{"formula": "bare Ir(111)", "case": "surface Ir atom (bonded to H and 9 Ir; level with the adsorbate-free surface's top heavy atom; one of 2 alike) beside reacted PH3 (split into PH2 (on Ir) and H (on Ir)), coverage 0.98 per nm²", "xc": "r2SCAN+rVV10", "remark": "other products may be lower", "bond length Ir-H [Å]": 1.92, "shortest bond length Ir-Ir [Å]": 2.66, "longest bond length Ir-Ir [Å]": 2.79}